Calculated properties

Calculations on trisilylamine adsorbed on bare bixbyite In2O3(111) (coverage 0.56 per nm², intact) with rev-vdW-DF2//r2SCAN+rVV10 (remark: not checked against measurements; at best metastable, as a reacted form is lower in r2SCAN+rVV10) yield an adsorption energy (negative if bound) of -1.00 eV.

Calculations on SiH3CH3 adsorbed on Ru/Si-terminated CsCl-type RuSi(110) precovered with 8.2 CH3 per nm² (0.97 nm² cell) with rev-vdW-DF2 (remark: this method missed its lab check on clean surfaces; the surface itself rearranges; the layer rearranges into a higher form than its reference, and a lower one may exist; it may split as it lands) yield a change in adsorption energy from the clean surface (positive if weaker) of 1.34 eV.

Calculations on randomly placed Cl atoms on Ni sites in NiAl (Pm-3m) (6.1 per 100 lattice sites, or 12% of the Ni sites) with DFT (PBEsol) (remark: many defects may have changed form on relaxing) yield a typical distance from Cl to the nearest Cl of 2.88 Å, a typical distance from Cl to the nearest Ni of 2.41 Å, a typical distance from Cl to the nearest Al of 2.35 Å, a typical distance from Ni to the nearest Ni of 2.76 Å, a typical distance from Ni to the nearest Al of 2.41 Å and a typical distance from Al to the nearest Al of 2.77 Å.

Calculations on an O atom (bonded to 4 In at 2.07 to 2.27 Å) in non-crystalline In-Zn oxide of metal composition In:Zn = 2:1 (defect-free, quenched sample 3) with r2SCAN with semicore states (remark: such values missed their lab check; a learned potential made the glass) yield a quadrupole coupling C_Q of ¹⁷O of -2.44 MHz.

With HSE06 ΔSCF on r2SCAN+rVV10 geometries, we obtain for a surface Hf atom (bonded to 6 F, and to N of the adsorbate; 0.2 Å below the adsorbate-free surface's top heavy atom) beside intact adsorbed HfCp(NMe2)3 on fluorinated (-111) face of monoclinic-phase HfO₂ carrying 18.3 fluorine atoms per square nanometer (coverage 0.76 per nm²) (remark: its lab check passed, but had no case like this; the surface is metastable, as it has a lower form; a bond of the surface opens; less sure, as electrons probably drifted into a level that the hole pulls down; less sure for a transition metal in a compound) a core-level Hf 4f7/2 binding-energy shift (relative to the substrate's own line) of 1.52 eV.

With PBEsol on r2SCAN+rVV10 geometries, we obtain for a shorted capacitor of polar (Pca21) Hf0.5Zr0.5O2 (001) between W(110) electrodes (8 cation planes thick, ordered alloy, bcc W strained to fit the film, abrupt single-domain model, polarization counted from cubic fluorite, with Mo in place of all the outermost cations and 1 O added for each outermost cation at its top interface, polarized away from the top interface) (remark: the same calculation in HSE06 missed its lab check; sensitive to spin) an electron barrier (interface that the polarization points away from) of 1.91 eV, an electron barrier (interface that the polarization points toward) of 1.74 eV, a hole barrier (interface that the polarization points away from) of 2.16 eV and a hole barrier (interface that the polarization points toward) of 2.32 eV.

With r2SCAN+rVV10, we obtain for the Ge(111) surface with each top-layer Ge bonded to one H, after 14.4 O/nm² are adsorbed (1.25 nm² cell) (remark: a rebuilt layer, which a real surface needn't reach) a mean Bader charge before the modification (surface Ge bonded to 3 O of the added atoms) of 0.16 e, a mean Bader charge after the modification (surface Ge bonded to 3 O of the added atoms) of 1.83 e, a mean length of the intact back bonds to Ge before the modification (surface Ge bonded to 3 O of the added atoms) of 2.439 Å and a mean length of the intact back bonds to Ge after the modification (surface Ge bonded to 3 O of the added atoms) of 2.413 Å.

With HSE06 on r2SCAN geometries, we obtain for an O atom (bonded to 2 In and 1 Ga; 2.65 Å from the defect) at interstitial H (charge -1; as H on metal; nearest metals In at 2.0 Å, In at 2.0 Å, Ga at 3.0 Å, Ga at 3.2 Å and In at 3.5 Å) in non-crystalline In-Ga oxide of metal composition In:Ga = 2:1 (remark: such values missed their lab check; a learned potential made the glass; usually not the lowest form at this charge; includes a lasting rearrangement of the glass) a quadrupole coupling C_Q of ¹⁷O of 5.66 MHz.

Calculations on gas-phase ligand exchange between MoHF₅ and SiH₄ to form MoH₂F₄ and SiH₃F with transition-state theory with Eckart tunneling on r2SCAN-D4//ωB97X-D3(BJ) (remark: not checked against measurements; a lower saddle may exist) yield a log10 of the rate constant in cm³ molecule⁻¹ s⁻¹ (100 °C, high-pressure limit) of -21.4, a log10 of the rate constant in cm³ molecule⁻¹ s⁻¹ (200 °C, high-pressure limit) of -19.7, a log10 of the rate constant in cm³ molecule⁻¹ s⁻¹ (300 °C, high-pressure limit) of -18.5 and a log10 of the rate constant in cm³ molecule⁻¹ s⁻¹ (400 °C, high-pressure limit) of -17.7.

Calculations on an O atom (bonded to 2 In and 2 Zn; 3.89 Å from the defect) at an O vacancy holding two H (charge +2; as one H on metal and a hydroxyl; the missing O was bonded to 1 In and 3 Zn; nearest metals Zn at 1.7 Å, In at 1.9 Å, Zn at 2.2 Å, Zn at 2.7 Å and In at 3.3 Å) in amorphous In-Zn oxide (In:Zn = 1:2) with HSE06 on r2SCAN geometries (remark: such values missed their lab check; a learned potential made the glass) yield a quadrupole coupling C_Q of ¹⁷O of -3.20 MHz.

With ωB97M-V/C-PCM//B3LYP-D4, we obtain for the aqueous cleavage of the Hf-O bond of Hf(OH)3-OZr(OH)3 (a cluster model of doped or mixed HfO2) by HCl (3 further explicit waters, etchant at 1 mol/L, its parts already together, a path on which the metal first binds the new group) (remark: this method missed its lab check; the metal has fewer neighbors than in many solids, so may react far more easily than its film; the metal may hold too few waters; ωB97M-V's barriers on metals are below measured ones; forms with a further bridge, which can be much lower, were left out) a Gibbs energy barrier at 25 °C (largest rise from the reactants or any minimum reached first) of 64.5 kJ/mol and a log10 of the Eyring rate per bond in s⁻¹ (25 °C, 1 mol/L of preassociated etchant) of 1.5.

Calculations on vacancy-mediated migration of Ti in Ni₂Si (Pnma, no. 62) (on Ni's site, paired with a vacancy of Ni, axes b < a < c) with PBEsol on r2SCAN geometries (remark: not checked against measurements; activation energies built on it missed their lab check) yield a migration barrier (along [010]) of 1.75 eV, a upper bound on the migration barrier (within the (100) plane) of 1.83 eV, a upper bound on the migration barrier (in all three dimensions) of 1.95 eV and a top of the highest hop in which the guest moves (above the lowest guest-vacancy pair) of 1.19 eV.